Computed values

| Compound | Functional | Remark | Work of separation (WoS) [J/m2] |
|---|---|---|---|
| film of SrNb4O6 (001) (P4/mmm) on Ag3PO4 (100) (P-43n) | r2SCAN+rVV10 | this method failed a lab check: work of separation | 2.34 |